First-principles data

VPt3 in Pm-3m, +1.5% uniaxial strain along [001] by CHGNet 0.3.0 (machine-learned potential) (remark: without LO-TO splitting) => top optical phonon 140 cm⁻¹
ScMoN3 in Ama2 by hybrid DFT (HSE06) (remark: without LO-TO splitting) => top optical phonon 959 cm⁻¹
RbMoF6 in R-3 by HSE03 (remark: without LO-TO splitting) => top optical phonon 686 cm⁻¹
YScV2O8 in I-4 by DFT (r2SCAN) (remark: without LO-TO splitting) => top optical phonon 842 cm⁻¹